Calculated properties

clean NiSi(010) surface (indexed in Pnma with b as the shortest axis), surface Si atom (bonded to 4 Ni and Si, and to F of the adsorbate; 0.1 Å above the adsorbate-free surface's top heavy atom; one of 2 alike) beside reacted WF6 (split into F5W (on Si) and F (on Si)), adsorbate coverage of 0.89 per nm² / PBEsol ΔSCF on r2SCAN+rVV10 geometries (remark: its lab check passed, but had no case like this; the thin slab distorts; the surface is metastable, as it has a lower form; other products may be lower) / E_B(Si 2p3/2) (E_F = 0, calibrated to one experimental line) 100.16 eV / Si 2p3/2 CLS relative to the substrate component 0.40 eV